- C4H12CuN2O6 in #15: HSE06+D3(BJ) formation energy from the elements -0.7 eV/atom
- Al2CrNb3Ge2 in #156: LDA (remark: not the ground state; doubtful: it includes the strain energy of another functional's geometry) formation energy from the elements -0.1 eV/atom
- Fe2MnNi5 in Pmmm: SevenNet-0 (machine-learned potential) (remark: without LO-TO splitting) ω_max(Γ) 271 cm⁻¹
- C4H16Cl6N2Pt in #71, -0.8% [100] uniaxial strain: B3LYP calculated energy gap 3.9 eV
- double perovskite La2MgGeO6, (0001) in-plane biaxial strain of -3%: mBJ (remark: doubtful) hole effective mass (harmonic mean over directions) 1.886 m_e
- VAg3SSe3 in #160: PET-OMat-S+D3(BJ) (machine-learned potential) lowest optical phonon frequency at Γ (imaginary shown as negative) 25.06 cm⁻¹
- HfTiMo2Si8 in P2: r²SCAN volumetric mass density 6.275 g cm⁻³, ⟨dNN⟩ 2.526 Å, unit cell dimension a 4.730 Å, unit-cell edge length b 8.368 Å, c-axis lattice parameter 4.900 Å, lattice angle β of the conventional cell 118.7 deg
- Cu2MoSe4 in I-42m: r2SCAN+rVV10 V/N 23 Å3/atom
- Ca3CuN2O in P4/mmm, +2% uniaxial strain along [001]: PBEsol electronic DOS in a window of about ±0.2 eV centered on the Fermi energy 0.530 states/eV per atom, strain-induced change in total energy 3.742 meV per atom, uniaxial stress (tension positive) 3.974 GPa
- gallium(III) sulfide in #109, ε = +2% along [001], all other strain components zero: mTASK (remark: doubtful) average electron effective mass 0.65 m_e
- MgSiAsP in #5, I212121 atomic arrangement: PBEsol V/N 22 Å3/atom
- orthorhombic bismuth selenide in #62: PBEsol calculated energy gap 0.9 eV [measured: Bi2Se3 (R-3m): band gap = 0.3 eV (298 K)]